Calculated properties

Cu3HgTi4 in I4/mmm, #139 by HSE06 => energy of formation 0.07 eV/atom
Mo2TaW2 in I4/mmm, #139 by HSE06 (remark: doubtful: it includes the strain energy of another functional's geometry) => energy of formation -0.09 eV/atom
BaSr3Ga4Si4 in P-6m2 by WC (remark: doubtful: it includes the strain energy of another functional's geometry) => energy of formation -0.47 eV/atom
Sn2Zr in Fddd, #70 by HSE06 => energy of formation -0.48 eV/atom
InNiSn in F-43m by PET-OMat-S (machine-learned potential) => energy of formation -0.19 eV/atom
CaFNSr in R3m, #160 by PBEsol => energy of formation -1.94 eV/atom
Au2InSbSn2 in P-4m2, #115 by PBEsol => energy of formation -0.12 eV/atom
Hf4NO in Cmmm, #65 by SevenNet-0 (machine-learned potential) => energy of formation -1.45 eV/atom
PbPd5 in C2/m, #12 by r2SCAN-L => energy of formation -0.20 eV/atom
Pd2SrZr in P4/mmm, #123 by PBEsol => energy of formation -0.59 eV/atom
WVRh6 in P-6m2 by r2SCAN+SOC => energy of formation -0.35 eV/atom
In3Al2P2Sb3 in R3m by AM05 (remark: doubtful: it includes the strain energy of another functional's geometry) => energy of formation -0.12 eV/atom
Al5CoMo in P4/mmm, #123 by HSE06 => energy of formation -0.23 eV/atom
AuCuGaInSe2Te2 in P1, #1 by PBEsol => energy of formation -0.27 eV/atom
NSnTi2 in R3m, #160 by r2SCAN => energy of formation -1.15 eV/atom
CN2Nb2Zr in Imm2, #44 by PET-OMat-S (machine-learned potential) => energy of formation -1.08 eV/atom
HfO6Pb2Ti in Imm2, #44 by MACE-MPA-0 (machine-learned potential) => energy of formation -2.51 eV/atom
AgScZn2 in Fm-3m, #225 by r2SCAN => energy of formation -0.29 eV/atom
AlSb3Ti2 in P-4m2, #115 by rSCAN => energy of formation -0.42 eV/atom
AsIn3P2 in Pmm2, #25 by AM05 (remark: doubtful: it includes the strain energy of another functional's geometry) => energy of formation -0.21 eV/atom
AgAuMgY in I4/mmm, #139 by r2SCAN => energy of formation -0.52 eV/atom
Ca2In2O5 in I-42m by PBEsol => energy of formation -2.11 eV/atom
CaHfLa2O6 in R3, #146 by r2SCAN => energy of formation -3.66 eV/atom
HfRh6Ta in P4/mmm, #123 by BLYP => energy of formation -0.68 eV/atom
Mo3NbTa in I4mm, #107 by SevenNet-0 (machine-learned potential) => energy of formation -0.22 eV/atom
AuMg4 in I4/mmm, #139 by PET-MAD-S 1.6 (machine-learned potential) (remark: doubtful: it relaxed to a cell whose proportions differ from the given one's by over 8%) => energy of formation -0.25 eV/atom
AuBr3Cs4 in Cmmm, #65 by GAM => energy of formation -1.47 eV/atom
C2Hf3N2Ti in Pmm2, #25 by BEEF-vdW => energy of formation -1.37 eV/atom
Mo2Ti3 in R-3m, #166 by PBEsol => energy of formation -0.12 eV/atom
CuPt in P4/nmm, #129 by HSE06 (remark: doubtful: it includes the strain energy of another functional's geometry) => energy of formation -0.13 eV/atom
chalcopyrite AgGaSe2 in I-42d, #122 by PET-OMAD-S (machine-learned potential) => energy of formation -0.41 eV/atom; vs experiment: formation enthalpy -239.4 kJ/mol (298 K, EMF)
Ag3Mg in Pmmm, #47 by LAK (remark: doubtful: it includes the strain energy of another functional's geometry) => energy of formation 0.01 eV/atom